m-ZrO2(010) with TiN(001) top and bottom electrodes and 5.5 additional O atoms per nm², Zr atom (bonded to 7 O at 2.09 to 2.39 Å; 2.3 Å from the defect's centre; 3.1 Å into the monoclinic ZrO2(010) from the electrode's outer plane) at an O vacancy (2.0 Å into the monoclinic ZrO2(010) from the electrode's outer plane) in a stack
functional: LAK ΔSCF on r2SCAN geometries
remark: atoms' shifts narrowly missed their lab check; one small model of the interface; includes a wider rearrangement of the stack; atoms move off their sites; the defect has rebonded away from its first site; without the defect, a final state screened by an electron from the metal, up to 1 eV under the poorly screened one; a final state screened by an electron from the metal, up to 1 eV under the poorly screened one
ΔBE (Zr 3d, same atom, with defect minus without): 0.15 eV

amorphous SiO2 with 4.1 OH groups/nm², C atom (bonded to 3 H and C; C-C 1.53 Å; one of 2 alike) of intact adsorbed Hf(NEtMe)4, adsorption density 0.69 nm⁻²
functional: PBEsol ΔSCF on r2SCAN+rVV10 geometries
remark: its lab check passed, but had no case like this; one small patch, and a learned potential made the glass; the surface is metastable, as it has a lower form; at best metastable, as a reacted form is lower
binding energy E_b of the carbon 1s level with respect to the vacuum level of the surface without adsorbates (calibrated to one measured line): 290.36 eV

H3PO4-assisted hydrolysis of the Si–O bond in Si(CH3)2(OH)-OSiH3 (a low-k organosilicate cluster model) in aqueous solution, extra explicit waters: 3, etchant: 1 M, mechanism: associative
functional: r2SCAN-D4/SMD//B3LYP-D4
remark: this method missed its lab check
relative Gibbs energy of the pre-reactive complex (25 °C, separated reactants as zero): 16.6 kJ/mol
Gibbs free energy of the first transition state (Si-O bond formation and 2 H transfers) relative to the separated reactants at 25 °C: 92.3 kJ/mol
ΔG of the adduct intermediate with respect to the separate reactants at 25 °C: 94.6 kJ/mol
ΔG(separated reactants → TS2) for Si–O bond cleavage with transfer of hydrogen at 25 °C: 94.5 kJ/mol
free energy of the product complex with respect to the isolated reactants at 25 °C: 14.4 kJ/mol

3C-silicon carbide, native C interstitial, 3C polytype, charge +1, spin 1/2, about D2 symmetry, nucleus: Si with 4 C at 1.87 to 1.90 Å, 3.08 Å from the atom with the most spin, mean of 4 alike
functional: r2SCAN on HSE06 geometries
remark: the isotropic part lacks core polarization
²⁹Si isotropic hf coupling (A_xx + A_yy + A_zz)/3: -4.08 MHz
anisotropic part b of the silicon-29 hyperfine interaction (where A∥ = a + 2b): -0.42 MHz

gas-phase reaction Y(iPr)3 → YH(iPr)2 + propene
functional: PBE0-D3(BJ)
magnitude of the imaginary frequency at the transition state: 381 cm^-1
transition-state C-H bond length (bond being broken): 1.914 Å
transition-state Y-C bond length (bond being broken): 2.522 Å
forming Y-H bond length in the transition state: 2.031 Å

Y substituting for Al at the 180° domain wall on (10-10) in wurtzite AlN, zigzag inversion domain wall IDB*, defect charge 0, one defect in every 185 Å² of wall plane
functional: r2SCAN+rVV10
remark: not checked against measurements
defect-to-DW binding energy (positive means attraction): 0.084 eV
magnitude of ΔE between the domains on either side of the wall: 0.000 eV

bare W(110), (diethylamino)trimethylsilane adsorbed, 1.13 nm² cell
functional: transition-state theory on r2SCAN+rVV10
Arrhenius activation energy for molecular desorption (250 °C): 1.16 eV
log₁₀ of the Arrhenius prefactor for desorption of the intact molecule, in s⁻¹, at 250 °C: 19.0
common logarithm of k_des in s⁻¹ for the molecularly adsorbed species leaving intact at 150 °C: 5.2
common logarithm of k_des in s⁻¹ for the molecularly adsorbed species leaving intact at 250 °C: 7.9
common logarithm of k_des in s⁻¹ for the molecularly adsorbed species leaving intact at 350 °C: 9.6
common logarithm of k_des in s⁻¹ for the molecularly adsorbed species leaving intact at 450 °C: 10.9

hcp Ru (space group P63/mmc), Ta migration by the vacancy mechanism, path: the lowest for long-range travel, on Ru's site, paired with a vacancy of Ru
functional: GGA-PBEsol
remark: a rival form or path lies close; this method missed its lab check
ΔP_min, lowest principal value of the transition-state elastic dipole tensor less the orientational average of the ground-state one (P > 0 for expansion): 0.5 eV
intermediate principal component of the activation elastic dipole, saddle point minus orientation-averaged ground state (positive if it expands the crystal): 6.5 eV
max. principal value of the migration dipole tensor, transition state minus orientational average of the ground state (> 0 for expansion): 11.0 eV

SiI2CH2CHCH2(a) → SiICH2CHCH2(a) + I(a) on NiSi(111)-Ni/Si
functional: r2SCAN+rVV10//rev-vdW-DF2
remark: not checked against measurements; the surface itself rearranges
ΔE of reaction with adsorbates at infinite separation: -0.66 eV

InGaZnO4 in the amorphous phase, In atom (bonded to 5 O; to 6 O without the defect; 2.47 Å from the defect) at an O vacancy (charge 0; the missing O was bonded to 3 In and 1 Zn; nearest metals Zn at 1.6 Å, In at 2.0 Å, In at 2.3 Å, In at 2.5 Å and Zn at 3.0 Å)
functional: HSE06 on r2SCAN geometries
remark: such values missed their lab check, which had only other elements; a learned potential made the glass
nuclear quadrupole interaction constant C_Q(¹¹⁵In): 198 MHz

single interstitial In atom in a-Si2N2O, average of the lowest-energy sites of the cells
functional: PBEsol on r2SCAN geometries
remark: not checked against measurements; a learned potential made the glass; the guest binds to a flaw of the glass in some cells; this method may prefer other sites; inside a band
(3+/2+) charge transition level above the VBM: -0.53 eV
(2+/+) charge transition level above the VBM: -0.19 eV

Ca:ZrO2, monoclinic P21/c, with Ca on 3.12% of cation sites, compensating V_O on 1.56% and uncompensated V_O on 1.56% of O sites, fully relaxed Zr31CaO62 supercell, one special quasi-random structure
functional: r²SCAN
remark: not checked against measurements
average clamped static dielectric constant: 20.0
tr(ε_∞)/3: 4.98
smallest eigenvalue of the static ε_r tensor at zero strain change: 16.7
middle eigenvalue of the static dielectric tensor at fixed strain: 20.9
largest principal low-frequency dielectric constant, clamped (fixed strain): 22.4

NHNH* → NHN* + H* on Ni(111)
functional: rev-vdW-DF2
breaking N-H bond distance at the TS: 1.43 Å
modulus of the imaginary harmonic frequency of the transition structure on a rigid slab: 1250 cm^-1
net atomic Bader charges summed over the adsorbate in the transition state: -0.61 e
E_ZPE(TS) − E_ZPE(IS): -0.21 eV

elementary step SiH2F* + * → SiHF* + H* on Mo5Si3(110) with Si termination
functional: rev-vdW-DF2
remark: this method missed its lab check; the barrier may be too low, as DFT didn't follow the whole path
activation energy from the adsorbed reactant: 0.65 eV

C2H4(ads) on the mixed Sc–Si termination of ScSi(010) (unit cell edges c < a < b)
functional: optB88-vdW//rev-vdW-DF2
remark: the same calculation in rev-vdW-DF2 missed its lab check on binding energies
harmonic free energy of adsorption at 10 Pa and 200 °C: 0.16 eV
harmonic free energy of adsorption at 10 Pa and 300 °C: 0.40 eV
harmonic free energy of adsorption at 10 Pa and 400 °C: 0.63 eV

vapor-phase conversion of CuCl into CuHClI via HI oxidative addition
functional: PW6B95-D3(BJ)//ωB97X-D3(BJ)
remark: the same calculation in ωB97M-V missed its lab check on transition metals' reaction enthalpies; a species has a lower, rearranged form; a species is a high-lying triplet, not what would really form
heat of reaction ΔH at 298 K: 97.2 kJ/mol

gas-phase reaction SnF3(OH) → SnF2(OH) + F
functional: a collision-limit estimate on ωB97M-V//PBE0-D3(BJ)
remark: not checked against measurements
log10 of an upper bound on the high-pressure rate constant in s⁻¹ at 200 °C: -32.3
log10 of an upper bound on the high-pressure rate constant in s⁻¹ at 300 °C: -23.6
log10 of an upper bound on the high-pressure rate constant in s⁻¹ at 400 °C: -17.5

substitutional Zn at a top-layer Al site of the Al/Ni-terminated NiAl(110) surface
functional: rev-vdW-DF2
height of Zn relative to the top atomic plane of the clean surface: 0.03 Å
off-centre displacement of the zinc atom: 0.03 Å
distance between Zn and the closest Ni atom: 2.54 Å
distance between Zn and the closest Al atom: 2.87 Å
net Bader charge of Zn: 0.13 e
largest atomic displacement in the host lattice: 0.04 Å

bare a-Al2O3, O atom (in OH; bonded to H, and to Al of the surface; accepting an H bond from O) of reacted H2O (split into OH (on Al) and H (on O)), adsorption density 0.90 nm⁻²
functional: r2SCAN+rVV10
remark: one small patch, and a learned potential made the glass; other products may be lower
bond distance R(O–H): 0.96 Å
O–Al(surf) bond length: 1.73 Å
length of the hydrogen bond accepted from oxygen, measured between H and the acceptor: 1.62 Å
vertical position with respect to the top non-H surface atom prior to adsorption: 0.8 Å

Mo thermal ALD on Mo(321) with MoO2I2 as the precursor and B2H6 as the co-reactant, doses: 10 Pa for 2 s then 100 Pa for 10 s, with 5 s purges
functional: a mean-field microkinetic model on rev-vdW-DF2 (worse than guessing on published processes)
remark: this model missed its lab check; every site acts as a step edge in the model; saturation is unsure, as dense layers rebuild the surface; no growth of Mo, with solid B6O favoured; that may be false, as this functional puts deposition too far uphill
net Mo loading per cycle at T = 100 °C: 0.00 atoms/nm²

fourth intermediate in the aqueous cleavage of the Si-N bond of Si(NHSiH3)2(OH)-NHSiH3 (a cluster model of silicon nitride) by HF with H3PO4, 3 further explicit waters, etchant at 1 mol/L, its parts already together, associative path; at this point: adduct
functional: ωB97M-V/SMD//B3LYP-D4
WBI(Si–N_leaving): 0.65
IAO-derived charge of the silicon center: 1.76 e
IAO atomic charge on the departing N atom: -1.18 e
Si-F WBO (newly formed bond): 0.47

TiO2(101) (anatase, clean surface), intact adsorbed MeOH, adsorption density 0.86 nm⁻²
functional: r2SCAN on r2SCAN+rVV10 geometries
ΔVL on adsorption with respect to the adsorbate-free substrate: -0.63 eV

ZrF4 (β polymorph), (100) surface, ligand transfer F* + HCl → Cl* + HF, which hands Cl to a top Zr atom (originally bonded to 6 F), 1.54 nm² surface cell
functional: r2SCAN+rVV10
remark: not checked against measurements
initial-state adsorption energy E_ads (negative values indicate binding): -0.66 eV
energy of the separated products relative to the separated reactants: 0.25 eV
reaction energy before product desorption, relative to the separated reactants: -0.29 eV
energy of the desorbed gaseous product relative to its adsorbed state: 0.54 eV

gas-phase negative ion formation via e⁻ + SiH(OH) → Si(OH) + H⁻
functional: B2GP-PLYP-D3(BJ)//ωB97X-D3(BJ)
remark: not checked against measurements
0 K thermochemical threshold energy: 2.54 eV

pentatitanium trisilicide (space group #193), Au diffusion via vacancies, occupying the Ti lattice site, associated with a missing Ti atom
functional: optB86b-vdW on r2SCAN geometries
remark: not checked against measurements
solute–vacancy binding energy (positive = attractive): 0.24 eV

polar Pca2₁ orthorhombic Hf0.5Zr0.5O2, (111) film, -2% biaxial strain, one Hf16Zr16O64 SQS
functional: r2SCAN+rVV10
mean Z* of Hf: 5.25 e
mean Z* of Zr: 5.34 e
mean Z* of O: -2.65 e

clean AlN(10-10) surface, etch step CH2F2(g) → CH2 (on 1 N) + 2 F (each on 1 Al) (CH2F2 breaking its C-F bond), 0.93 nm² surface cell
functional: transition-state theory on RPBE//r2SCAN+rVV10
remark: not checked against measurements
log10 of the elementary-step rate per free surface site in s⁻¹ from the gas at p = 1 Torr and T = 250 °C: -3.3
log10 of the elementary-step rate per free surface site in s⁻¹ from the gas at p = 1 Torr and T = 600 °C: -1.1
decadic logarithm of the barrier-crossing rate constant in s⁻¹ from the adsorbed state at 25 °C: 2.6

single F-for-O substitution in an amorphous oxide with cation composition In:Ga:Zn = 5:1:3, O position, pre-defect bond distances (Å): 1.92 (Ga), 2.14 (Zn), 2.26 (In), 2.28 (In)
functional: HSE
remark: a learned potential made the glass; not checked against measurements; one site in one model
(+/-) charge transition level below the CBM: -0.75 eV

Hf0.5Zr0.5O2 in the polar orthorhombic Pca2_1 structure with La replacing 12.5% and Si replacing 6.25% of the cations, charge-balanced by vacancies on 3.12% of the O sites, fully relaxed Hf13Zr13La4Si2O62 supercell, one special quasi-random structure
functional: HSE
remark: the polar phase is strongly distorted
average clamped static dielectric constant: 24.8
static k value along the long a-axis at fixed strain: 23.9
ε_22(0), electronic plus ionic, at fixed strain: 24.0
low-frequency dielectric constant along [001], the polar axis, at constant strain: 26.6

reaction TaCp(CO)4(g) + 5/2 SiH2Cl2(g) → TaSi2(s) + 1/2 SiCl2(g) + 5/2 C2H2(g) + 4 CO(g) + 1/2 H2(g) + 4 HCl(g)
functional: ωB97M(2) with measured sublimation enthalpies and rev-vdW-DF2's formation energy of the solid
remark: the same calculation in ωB97M-V missed its lab check
change in enthalpy on reaction, ΔH, at 298 K: 9.78 eV

H substituting for one Al atom at a depth of 2.5 Å in Al/Sc-terminated Al3Sc(111), H sits at the side of the vacancy, whose formation is included
functional: rev-vdW-DF2
remark: this method missed its lab check on pure metals; metastable, as the impurity lies lower away from the site
substitution energy (H taken from gaseous ½ H2, Al returned to solid Al): 1.52 eV
E_segr from a like site at 4.9 Å depth to this site (negative if exothermic): -0.04 eV

HfZrO4 (space group Pc), C on O's site next to a vacancy of O, polar orthorhombic phase, Hf and Zr in alternate (001) planes, charge +1, spin 1/2, on the O site with 2 Hf and 2 Zr at a mean 2.19 Å and the O site with 2 Hf and 2 Zr at a mean 2.19 Å, about C1 symmetry, nucleus: O with 2 Hf at 2.06 to 2.12 Å and 1 Zr at 2.11 Å, 2.83 Å from the atom with the most spin
functional: HSE
remark: this charge is never the stable one
smallest-magnitude principal value of the ¹⁷O hyperfine tensor: -3.89 MHz
¹⁷O A-tensor eigenvalue of intermediate magnitude: -4.01 MHz
¹⁷O A-tensor eigenvalue of largest magnitude: -16.9 MHz
core-polarisation term of the isotropic ¹⁷O HFCC: 3.34 MHz